{"formula": "non-crystalline InGaZnO₄ formed by cooling at 270 kelvin per picosecond", "case": "O atom (neighbours Zn at 2.01 Å (which has 4 O), Zn at 2.03 Å (4 O), Zn at 2.03 Å (4 O), In at 2.06 Å (5 O)), undefected host, quenched structure no. 5, broadening width 1 eV, energies corrected to reproduce the experimental peak in ZnO", "xc": "LAK with a full core hole on r2SCAN geometries", "remark": "such values missed their lab check; a learned potential made the glass", "rising-edge energy at 0.25 Mb in the O K-edge absorption spectrum [eV]": 531.43, "centroid energy of the O K-edge absorption spectrum between 528 and 548 eV [eV]": 538.61, "position of the 1st of 4 absorption peaks at the O K edge [eV]": 534.6, "O K-edge absorption peak energy (2nd of 4 peaks) [eV]": 538.4, "position of the 3rd of 4 oxygen K-edge X-ray absorption peaks [eV]": 540.5, "photon energy of the 4th of 4 absorption maxima at the oxygen K edge [eV]": 546.2}
{"formula": "HfF₄(100) surface", "case": "ligand transfer F* + SiCl4 → Cl* + SiFCl3, which hands Cl to a top Hf atom (originally bonded to 6 F; already with 1 Cl in place of as many F), 1.52 nm² surface cell", "xc": "transition-state theory on r2SCAN+rVV10", "remark": "this method missed its lab check on barriers", "log10(rate/s⁻¹) per free site, from the gas at 1 Torr and 150 °C": -3.9, "log10(rate/s⁻¹) per free site, from the gas at 1 Torr and 250 °C": -3.1, "log10(rate/s⁻¹) per free site, from the gas at 1 Torr and 350 °C": -2.6, "log10 k (k in s⁻¹) at 150 °C, starting from the adsorbed state": 1.3, "log10 k (k in s⁻¹) at 250 °C, starting from the adsorbed state": 3.2, "log10 k (k in s⁻¹) at 350 °C, starting from the adsorbed state": 4.6}
{"formula": "missing O atom with F added, near the boundary of amorphous HfO₂ on amorphous Al₂O₃", "case": "distance from interface 1 into the amorphous HfO₂: 0.9 Å", "xc": "DFT-r2SCAN", "remark": "one site in one model; not checked against measurements", "binding energy versus interstitial F 5.2 Å into amorphous HfO₂, positive if bound, n-type limit with EF at the a-HfO₂ CBM [eV]": -1.50}
{"formula": "wurtzite Zn₀.₆₇Mg₀.₃₃O doped with Sc (8.33% of cation sites), charge-compensated by cation vacancies (4.17% of cation sites)", "case": "stress-free, Zn₂₆Mg₁₆Sc₄O₄₈ SQS supercell, one configuration, monodomain", "xc": "DFT-r2SCAN", "remark": "the same calculation in r2SCAN+rVV10 missed its lab check; uncertain, as one strain is very soft", "piezoelectric strain coefficient d31 [pm/V]": -15.9, "piezoelectric strain coefficient d15 [pm/V]": -7.3}
{"formula": "Ru(0001) with a quarter monolayer of atomic oxygen adsorbed at hcp hollows in a (2×2) arrangement", "case": "surface Ru atom (bonded to 9 Ru, and to Cl and Si of the adsorbate; 1.2 Å below the adsorbate-free surface's top heavy atom) beside the adsorbed product of the step Si2Cl6 → SiCl3* + SiCl3* (SiCl3 = trichlorosilyl), surface coverage 0.99 nm⁻²", "xc": "r2SCAN on r2SCAN+rVV10 geometries", "remark": "the product may have lower forms", "atoms-in-molecules (AIM) charge on Ru in the ground state [e]": 0.07, "net Bader charge of the core-ionized ruthenium atom, core-hole charge included [e]": -0.21}
{"formula": "ordered Ga₀.₇₅Al₀.₂₅P", "sg": "P4̄3m, #215", "case": "Cr at an interstitial site, ordered alloy, chemical potentials referenced to the elemental phases", "xc": "r2SCAN with HSE06 band edges", "remark": "a lower state may be missing; not checked against measurements", "formation energy with the Fermi level at midgap [eV]": 1.92, "defect charge state q (EF at midgap) [e]": 1}
{"formula": "amorphous In-Zn oxide (In:Zn = 1:2)", "case": "O atom (bonded to 4 Zn; 2.88 Å from the defect) at interstitial H (charge -1; as a hydroxyl; nearest metals Zn at 2.7 Å, In at 2.7 Å, Zn at 2.8 Å, Zn at 3.1 Å and Zn at 3.1 Å)", "xc": "DFT-r2SCAN", "remark": "not checked against measurements; a learned potential made the glass; it may ionize in a larger cell; metals trap two of the electrons, and in HSE06 such forms are almost never as stable as charge +1; includes a lasting rearrangement of the glass; without the cell's charged background, about 0.2 eV higher per unit of positive charge; with the core hole its sign may differ", "initial-state O 1s core-level binding energy shift relative to the O average in the defect-free film [eV]": 0.02, "O 1s binding energy shift without final-state effects, relative to the same atom in the absence of the defect [eV]": 0.01}
{"formula": "O vacancy near the interface of nitrided SiO2 on 4H-SiC(11-20)", "case": "distance to interface 1 = 3.4 Å, in a-SiO₂, Si coordination number 2", "xc": "HISS", "remark": "one site in one model; the same calculation in HSE06 missed its lab check", "effective electron correlation energy, U_eff, of the defect in charge state +1 [eV]": -1.15}
{"formula": "amorphous 3:1:2 indium-gallium-zinc oxide", "case": "O atom (neighbours Zn at 1.95 Å (which has 4 O), Zn at 2.07 Å (4 O), In at 2.18 Å (5 O), In at 2.22 Å (5 O)), undefected host, quenched structure no. 6, broadening width 1 eV, energies corrected to reproduce the experimental peak in ZnO", "xc": "LAK with a full core hole on r2SCAN geometries", "remark": "not checked against measurements; a learned potential made the glass", "maximum cross-section σ_max of the 1st of 3 O K-edge absorption peaks [Mb]": 0.92, "oxygen K-edge photoabsorption cross section at peak 2 of 3 [Mb]": 0.72, "O K-edge XANES peak cross-section (peak 3 of 3) [Mb]": 0.41}
{"formula": "surface reaction SiH₂I₂* → SiHI₂* + H* on the (100) face of δ-Ni₂Si (lattice axes ordered b < a < c) with Ni termination and 22.9 preadsorbed Ni per nm²", "case": "surface cell area 1.05 nm²", "xc": "rev-vdW-DF2", "remark": "not checked against measurements; it may split as it lands; an adsorbed state may be short-lived", "reaction energy with each species adsorbed separately [eV]": -1.75}
{"formula": "isolated slab with 6 metal-atom layers built from bulk ferroelectric Pca21 Hf₀.₅Zr₀.₅O₂ in the (001) orientation", "case": "polar c axis, layer-by-layer Hf/Zr ordering, OH⁻ and H⁺ adsorbed on the positive and negative faces respectively, each at 1 per 26 Å²", "xc": "HSE06 on r2SCAN+rVV10 geometries", "remark": "not checked against measurements; rough, as the bare film leaves this phase", "ΔE per surface charge pair added by H₂O uptake, vs. the bare slab (negative if favorable) [eV]": -0.327}
{"formula": "a shorted capacitor of wurtzite Al0.67Sc0.33N (0001) between W(110) electrodes", "case": "8 cation planes thick, ordered alloy with zigzag chains of the rarer cation, bcc W strained to fit the film, abrupt single-domain model, polarized from bottom to top, with one N moved from the film's outermost layer into the electrode at the bottom interface, one per 83 Å², neutral cell, planes counted from the interface that the polarization points away from", "xc": "r2SCAN+rVV10", "remark": "not checked against measurements", "plane-resolved DOS at E = EF in cation plane no. 1 [per eV per cation]": 0.046, "plane-resolved DOS at E = EF in cation plane no. 2 [per eV per cation]": 0.0052, "plane-resolved DOS at E = EF in cation plane no. 3 [per eV per cation]": 0.00049, "plane-resolved DOS at E = EF in cation plane no. 4 [per eV per cation]": 7.9e-05, "plane-resolved DOS at E = EF in cation plane no. 5 [per eV per cation]": 0.00022, "plane-resolved DOS at E = EF in cation plane no. 6 [per eV per cation]": 0.0012}